DFT results

- PtPd6Au2 in C2/m, neutral Pd vacancy (next to 1 Au, 8 Pd and 3 Pt), 36-atom cell: HSE06 D(E) averaged from about 0.4 eV below to about 0.4 eV above EF 0.919 states/eV per atom
- Rh2SrSiAs in I4mm, (100) slab, 6.2 Å film: HSE06 computed band gap Eg 0.00 eV
- Ni3ZrGe2 in P6_3/mmc, substitutional titanium impurity at the zirconium site (TiZr), 1 in 6: HSE06 substitution energy 1.06 eV
- RhMnP in Pnma, (010) slab, 5.4 Å film: PBEsol+DMFT largest lasting magnetic moment of any d shell in the paramagnetic regime 3.591 μB, max. d-shell μ_inst 3.726 μB
- ordered In0.25Ga0.75P0.5As0.5 in P-4m2, neutral gallium-on-indium antisite defect (GaIn), 32-atom cell, from the pure elements: PET-OMAD-S (machine-learned potential) defect formation energy -0.34 eV
- infinite-layer CuSrO2 in P4/mmm: PBEsol+U D(E) averaged from about 0.4 eV below to about 0.4 eV above EF 0.204 states/eV per atom
- Hf3Y5As8 in R-3m, substitutional antimony impurity at the arsenic site (SbAs) (next to 3 Hf and 3 Y), 1 in 16: r2SCAN D(E) averaged from about 0.4 eV below to about 0.4 eV above EF 0.307 states/eV per atom
- OsBa2H6 in Fm-3m, (111) slab, 9.2 Å film: MACE-MPA-0 (machine-learned potential) surface energy 0.36 J m-2